Calculated properties

MgZnSnGeO6 in R3 by DFT (PBE) -> energy of mixing from MgZnSn2O6 and MgZnGe2O6 in the R3 structure 14.61 meV/atom